Ni2MnSnO6 (space group R3) / r2SCAN+U / number of electrons in occupied 3d states per Ni atom 8.2 / centre of gravity of the occupied Ni 3d states with respect to the top of the valence band -2.54 eV / number of electrons in occupied 3d states per Mn atom 4.8 / centre of gravity of the occupied Mn 3d states with respect to the top of the valence band -4.27 eV / number of electrons in occupied 5s states per Sn atom 0.6 / centre of gravity of the occupied Sn 5s states with respect to the top of the valence band -7.12 eV
Sr2Au3Zn4Ga (space group P-4m2) / r²SCAN / number of electrons in occupied 4p states per Ga atom 3.2 / EF-referenced center of mass of the occupied Ga 4p partial DOS -2.58 eV
Cr2MnAuN (space group Pmm2) / r²SCAN / number of electrons in occupied 2p states per N atom 4.3 / EF-referenced center of mass of the occupied N 2p partial DOS -5.62 eV
titanium monoselenide (TiSe) (space group P-6m2) / r²SCAN / number of electrons in occupied 3d states per Ti atom 3.0 / EF-referenced center of mass of the occupied Ti 3d partial DOS -2.29 eV / number of electrons in occupied 4p states per Se atom 4.5 / EF-referenced center of mass of the occupied Se 4p partial DOS -4.96 eV
PbBi2TeO8 (space group Cmmm) / r²SCAN / number of electrons in occupied 6p states per Bi atom 1.2 / centre of gravity of the occupied Bi 6p states with respect to the top of the valence band -4.81 eV / number of electrons in occupied 5s states per Te atom 0.7 / centre of gravity of the occupied Te 5s states with respect to the top of the valence band -10.66 eV / number of electrons in occupied 5p states per Te atom 1.3 / centre of gravity of the occupied Te 5p states with respect to the top of the valence band -6.31 eV
tungsten pentoxide (W2O5) (space group P2/m) / r2SCAN+U / number of electrons in occupied 5d states per W atom 3.3 / EF-referenced center of mass of the occupied W 5d partial DOS -5.95 eV / number of electrons in occupied 2p states per O atom 4.9 / EF-referenced center of mass of the occupied O 2p partial DOS -5.73 eV
cubic GdNiSb / r²SCAN / number of electrons in occupied 5d states per Gd atom 2.4 / centre of gravity of the occupied Gd 5d states with respect to the top of the valence band -2.51 eV / number of electrons in occupied 4f states per Gd atom 7.1 / centre of gravity of the occupied Gd 4f states with respect to the top of the valence band -4.93 eV / number of electrons in occupied 3d states per Ni atom 8.9 / centre of gravity of the occupied Ni 3d states with respect to the top of the valence band -1.65 eV
Ca2Au3GaAl4 (space group P-4m2) / r²SCAN / number of electrons in occupied 3p states per Al atom 2.5 / EF-referenced center of mass of the occupied Al 3p partial DOS -3.21 eV
Ti4MnIr5 (space group P4/mmm) / r²SCAN / number of electrons in occupied 3d states per Ti atom 2.8 / EF-referenced center of mass of the occupied Ti 3d partial DOS -3.33 eV / number of electrons in occupied 3d states per Mn atom 5.5 / EF-referenced center of mass of the occupied Mn 3d partial DOS -3.23 eV / number of electrons in occupied 5d states per Ir atom 8.0 / EF-referenced center of mass of the occupied Ir 5d partial DOS -3.84 eV
Sr2FeZrO6 (space group P4/mmm) / r2SCAN+U / number of electrons in occupied 3d states per Fe atom 5.6 / EF-referenced center of mass of the occupied Fe 3d partial DOS -6.27 eV / number of electrons in occupied 4d states per Zr atom 1.8 / EF-referenced center of mass of the occupied Zr 4d partial DOS -3.74 eV / number of electrons in occupied 2p states per O atom 5.1 / EF-referenced center of mass of the occupied O 2p partial DOS -2.60 eV
YBiIrO6 (space group P-31c) / r²SCAN / number of electrons in occupied 4d states per Y atom 1.1 / centre of gravity of the occupied Y 4d states with respect to the top of the valence band -3.75 eV / number of electrons in occupied 6s states per Bi atom 1.8 / centre of gravity of the occupied Bi 6s states with respect to the top of the valence band -8.77 eV / number of electrons in occupied 6p states per Bi atom 1.2 / centre of gravity of the occupied Bi 6p states with respect to the top of the valence band -4.53 eV
CdH2SCl2 (space group Cmc2_1) / r2SCAN+rVV10 / number of electrons in occupied 3p states per Cl atom 5.7 / centre of gravity of the occupied Cl 3p states with respect to the top of the valence band -1.14 eV
indium monotelluride (InTe) (space group R-3m) / r2SCAN+rVV10 / number of electrons in occupied 5s states per In atom 1.2 / centre of gravity of the occupied In 5s states with respect to the top of the valence band -5.98 eV / number of electrons in occupied 5p states per In atom 1.8 / number of electrons in occupied 5s states per Te atom 1.7 / centre of gravity of the occupied Te 5s states with respect to the top of the valence band -11.32 eV / number of electrons in occupied 5p states per Te atom 4.3
Cs2AgInAt6 (space group Fm-3m) / r2SCAN+rVV10 / number of electrons in occupied 5p states per In atom 1.7 / EF-referenced center of mass of the occupied In 5p partial DOS -5.03 eV / number of electrons in occupied 6p states per At atom 5.4 / EF-referenced center of mass of the occupied At 6p partial DOS -1.49 eV
Y6OsI10 (space group P-1) / r2SCAN+rVV10 / number of electrons in occupied 4d states per Y atom 2.0 / centre of gravity of the occupied Y 4d states with respect to the top of the valence band -2.94 eV / number of electrons in occupied 5d states per Os atom 7.0 / centre of gravity of the occupied Os 5d states with respect to the top of the valence band -2.10 eV / number of electrons in occupied 5p states per I atom 5.3 / centre of gravity of the occupied I 5p states with respect to the top of the valence band -4.06 eV
Ba3AsBr2 (space group Immm) / r2SCAN+rVV10 / number of electrons in occupied 4p states per Br atom 5.7 / EF-referenced center of mass of the occupied Br 4p partial DOS -6.25 eV
Ag7RhF12 (space group R-3) / r²SCAN / number of electrons in occupied 4d states per Ag atom 9.8 / EF-referenced center of mass of the occupied Ag 4d partial DOS -1.88 eV / number of electrons in occupied 4d states per Rh atom 6.9 / EF-referenced center of mass of the occupied Rh 4d partial DOS -2.47 eV / number of electrons in occupied 2p states per F atom 5.6 / EF-referenced center of mass of the occupied F 2p partial DOS -4.14 eV
Y2AuZn (space group P4/mmm) / r²SCAN / number of electrons in occupied 4d states per Y atom 2.3 / EF-referenced center of mass of the occupied Y 4d partial DOS -2.20 eV / number of electrons in occupied 5d states per Au atom 9.6 / EF-referenced center of mass of the occupied Au 5d partial DOS -5.14 eV / number of electrons in occupied 3d states per Zn atom 9.9 / EF-referenced center of mass of the occupied Zn 3d partial DOS -7.27 eV
La3Rh4Sn4 (space group I-43m) / r²SCAN / number of electrons in occupied 5s states per Sn atom 1.4 / EF-referenced center of mass of the occupied Sn 5s partial DOS -8.06 eV / number of electrons in occupied 5p states per Sn atom 2.6 / EF-referenced center of mass of the occupied Sn 5p partial DOS -3.04 eV
HfSn(BO3)2 (space group R-3) / r²SCAN / number of electrons in occupied 2p states per B atom 1.0 / centre of gravity of the occupied B 2p states with respect to the top of the valence band -5.54 eV / number of electrons in occupied 2p states per O atom 4.9 / centre of gravity of the occupied O 2p states with respect to the top of the valence band -3.86 eV
ReCO4N3H6 (space group P-1) / r2SCAN+rVV10 / number of electrons in occupied 2p states per N atom 4.2 / centre of gravity of the occupied N 2p states with respect to the top of the valence band -4.77 eV / number of electrons in occupied 1s states per H atom 0.5 / centre of gravity of the occupied H 1s states with respect to the top of the valence band -7.19 eV
MgCd2S3 (space group Imm2) / r²SCAN / number of electrons in occupied 4d states per Cd atom 10 / centre of gravity of the occupied Cd 4d states with respect to the top of the valence band -7.33 eV / number of electrons in occupied 3p states per S atom 5.3 / centre of gravity of the occupied S 3p states with respect to the top of the valence band -1.78 eV
Ti6Rh7Ga16 (space group Fm-3m) / r²SCAN / number of electrons in occupied 4p states per Ga atom 2.2 / EF-referenced center of mass of the occupied Ga 4p partial DOS -3.68 eV
CsK2ZnH5 (space group I4/mcm) / r²SCAN / number of electrons in occupied 5p states per Cs atom 6.0 / centre of gravity of the occupied Cs 5p states with respect to the top of the valence band -7.93 eV / number of electrons in occupied 3p states per K atom 6.0 / centre of gravity of the occupied K 3p states with respect to the top of the valence band -13.72 eV / number of electrons in occupied 3d states per Zn atom 10 / centre of gravity of the occupied Zn 3d states with respect to the top of the valence band -5.80 eV
Ta3FeRu4 (space group Pmmm) / r²SCAN / number of electrons in occupied 5d states per Ta atom 3.8 / EF-referenced center of mass of the occupied Ta 5d partial DOS -3.85 eV / number of electrons in occupied 3d states per Fe atom 6.5 / EF-referenced center of mass of the occupied Fe 3d partial DOS -3.57 eV / number of electrons in occupied 4d states per Ru atom 7.3 / EF-referenced center of mass of the occupied Ru 4d partial DOS -3.54 eV
Y2Ni4CuP3 (space group P-4m2) / r²SCAN / number of electrons in occupied 3p states per P atom 3.9 / EF-referenced center of mass of the occupied P 3p partial DOS -4.72 eV
C4H8Cl2N8Zn (space group P-1) / r2SCAN+rVV10 / number of electrons in occupied 3d states per Zn atom 10 / centre of gravity of the occupied Zn 3d states with respect to the top of the valence band -4.70 eV / number of electrons in occupied 2p states per C atom 2.0 / centre of gravity of the occupied C 2p states with respect to the top of the valence band -5.44 eV / number of electrons in occupied 2p states per N atom 4.0 / centre of gravity of the occupied N 2p states with respect to the top of the valence band -4.40 eV
La4Pt3Te (space group P63/mmc) / r²SCAN / number of electrons in occupied 5d states per La atom 2.0 / EF-referenced center of mass of the occupied La 5d partial DOS -2.96 eV / number of electrons in occupied 4f states per La atom 0.2 / EF-referenced center of mass of the occupied La 4f partial DOS -2.74 eV / number of electrons in occupied 5d states per Pt atom 8.9 / EF-referenced center of mass of the occupied Pt 5d partial DOS -3.63 eV
BaPb2O2Te (space group P2_1/m) / r2SCAN+rVV10 / number of electrons in occupied 2p states per O atom 5.1 / centre of gravity of the occupied O 2p states with respect to the top of the valence band -2.58 eV / number of electrons in occupied 5s states per Te atom 1.8 / centre of gravity of the occupied Te 5s states with respect to the top of the valence band -9.92 eV / number of electrons in occupied 5p states per Te atom 4.7 / centre of gravity of the occupied Te 5p states with respect to the top of the valence band -1.21 eV
fenaksite (KNaFeSi4O10) / r2SCAN+U / number of electrons in occupied 3p states per K atom 6.0 / centre of gravity of the occupied K 3p states with respect to the top of the valence band -13.73 eV / number of electrons in occupied 3d states per Fe atom 6.2 / centre of gravity of the occupied Fe 3d states with respect to the top of the valence band -3.27 eV / number of electrons in occupied 3p states per Si atom 0.9 / centre of gravity of the occupied Si 3p states with respect to the top of the valence band -6.98 eV
ZrCo4Sn (space group F-43m) / r²SCAN / number of electrons in occupied 5p states per Sn atom 3.2 / EF-referenced center of mass of the occupied Sn 5p partial DOS -4.12 eV
SnRuS (space group P2_1/c) / r²SCAN / number of electrons in occupied 5s states per Sn atom 1.5 / EF-referenced center of mass of the occupied Sn 5s partial DOS -6.86 eV / number of electrons in occupied 5p states per Sn atom 2.3 / EF-referenced center of mass of the occupied Sn 5p partial DOS -2.98 eV / number of electrons in occupied 4d states per Ru atom 7.3 / EF-referenced center of mass of the occupied Ru 4d partial DOS -2.41 eV